Calculated properties

A vacancy on Si's site in diamond cubic Si (Fd-3m) (charge +2) was studied in DFT (PBEsol) (remark: from a small supercell, whose images affect the defect strongly; a lower structure may have been missed; this charge state may not be the stable one), where its distance from the vacant site to Si (the 4 nearest Si) equals 2.39 Å.